Computed values

compound, system, functional, remark, initial-state O 1s core-level shift (CLS) from the mean O binding energy in the defect-free film [eV], "initial-state contribution to the O 1s binding energy shift, referenced to the same atom with no defect present [eV]"
amorphous InGaZnO4, "O atom (bonded to 1 In and 2 Zn; 2.14 Å from the defect) at interstitial H (charge +1; as a hydroxyl; nearest metals Zn at 2.5 Å, Ga at 2.5 Å, In at 2.6 Å, Zn at 2.6 Å and In at 2.9 Å)", r2SCAN, "not checked against measurements; a learned potential made the glass; includes a lasting rearrangement of the glass; without the cell's charged background, about 0.2 eV higher per unit of positive charge; with the core hole its sign may differ", -0.24, 0.50